Li on the Ga site adjacent to S on the N site in GaN (charge +1, spin 1, about Cs symmetry, nucleus: S with 3 Ga at 2.26 to 2.29 Å and 1 Li at 2.29 Å, part of the defect, 3.13 Å from the atom with the most spin) was studied in DD-PBE0 on HSE06 geometries, where its ³³S quadrupolar coupling constant CQ equals 4.71 MHz and its site spin magnetisation (Voronoi-cell integration) equals 0.084 electrons.